Task: estimate the HSE06 result for Ni$_4$SnSb (space group P4mm, No. 99).
Answer: density of states within about 0.2 eV of the Fermi energy 0.425 states/eV per atom, C$_{11}$ 171.7 GPa, C$_{12}$ 132.7 GPa, C$_{13}$ 107.7 GPa, C$_{33}$ 238.7 GPa and C$_{44}$ -38.28 GPa

Q: What does LDA give for Y$_3$Ru$_2$Sn (space group P4/mmm, No. 123)?
A: The density of states within about 0.2 eV of the Fermi energy is 0.436 states/eV per atom.